First-principles data

PbY (space group No. 141) / derived from the RPA on formation and cohesion (on PBEsol's orbitals) / compound formation energy per lead atom in the random phase approximation: -1.27 eV